## the gas-phase ion-pair formation e⁻ + FeI2 → FeI⁺ + I⁻ + e⁻
r2SCAN-D4//ωB97X-D3(BJ) results
remark: not checked against measurements
reaction threshold energy from thermochemistry at 0 K: 8.01 eV